Task: estimate the GGA-PBE result for ordered Sn0.375Ge0.625 (P-43m).
Answer: formation energy from the elements 0.04 eV per atom

Q: What does r2SCAN+rVV10 give for Ru2Hg2O7 pyrochlore (remark: doubtful: it includes the strain energy of another functional's geometry)?
A: The formation energy from the elements is -0.89 eV per atom.

Q: What does PBE+D3(BJ) give for MoSSe (P6_3mc) (+0.8% biaxial strain in the (0001) plane)?
A: The softest optical mode frequency at q = 0 (negative if unstable) is 32.73 1/cm.

Q: What does GGA-PBE give for MgFeO2 (R-3m) (+3% uniaxial strain along [1-100])?
A: The mean transverse normal strain is -0.775 %.

Task: estimate the GGA-PBEsol result for TiMoN2 (P-3m1) (+1.5% biaxial strain in the (0001) plane, other dimensions held).
Answer: average Fermi velocity 3.326 10⁵ m/s, ΔE vs. the undeformed cell 9.486 meV per atom and half-trace of the in-plane stress tensor (compression negative) 10.60 GPa

Q: What does SevenNet-0 (machine-learned potential) give for W2Co2CS (Pmn21) (+1% uniaxial strain along [010])?
A: The mean atomic volume is 11.6 Å^3/atom.

Q: What does GGA-PBE give for AlBN2 (P3m1) (-3% biaxial strain in the (0001) plane)?
A: The softest optical mode frequency at q = 0 (negative if unstable) is 148.3 1/cm and the relative permittivity εr (electronic contribution, averaged over directions) is 4.829.

Task: estimate the SCAN result for lead zirconate (I4/mcm).
Answer: calculated smallest direct gap 2.603 eV

Task: estimate the r2SCAN+rVV10 result for CdSnGe2O7 (C2) (-1.6% biaxial strain in the (001) plane).
Answer: directional harmonic mean hole mass ⟨1/mh*⟩⁻¹ 2.244 m_e, ΔE vs. the undeformed cell 3.962 meV per atom and half-trace of the in-plane stress tensor (compression negative) -2.780 GPa

Task: estimate the GGA-PBE result for silica (P6_322).
Answer: a-axis lattice constant 5.101 Å, c 8.629 Å, crystallographic density Dx 2.053 g cm⁻³, mean nearest-neighbour (NN) spacing 1.620 Å, shortest Si–neighbor distance in the first coordination shell 1.615 Å and longest Si bond length in the first coordination shell 1.624 Å
In the lab, SiO2 (P6322) shows a = 5.01 Å (β-tridymite (intermediate)). In the lab, SiO2 (phase not stated) shows a density of 2.65 g/cm³ (crystalline).

Task: estimate the LDA result for Zn4Ta2O9 (P-3c1) (+3% biaxial strain in the (10-10) plane, other dimensions held).
Answer: effective mass of electrons 0.42 m_e

Q: What does MACE-MPA-0 (machine-learned potential) give for SrSnHfZrO6 (R3m)?
A: The formation energy from the elements is -3.03 eV per atom.